Computed values

Ga₆InP₇ (R3m); PET-OMAD-S (machine-learned potential); shear modulus (Hill average): 41.63 GPa; Young's modulus (Hill average): 105.6 GPa; elastic constant C11: 138.9 GPa; elastic constant C12: 47.10 GPa; elastic constant C13: 39.17 GPa; elastic constant C33: 153.5 GPa
GaAuYMg (F-43m); DFT (PBEsol); energy of formation: -0.66 eV per atom
PdCs₂Se₂ (Immm), fixed Cs₂PdS₂ cell; r2SCAN meta-GGA (remark: without LO-TO splitting); top optical phonon: 247 cm⁻¹
SnGeS₂Se₂ (C2/m); DFT-LDA; computed band gap: 0.00 eV